Calculated properties

* bare Cu(100), ordered monolayer of the amine C8H19N (R-NH2 → RNH2*, R = octyl), 3.94 molecules per nm², 1 per cell: rev-vdW-DF2 (remark: this kind of calculation missed its lab check; such changes were mostly too negative) overlayer-induced change in work function ΔW -2.38 eV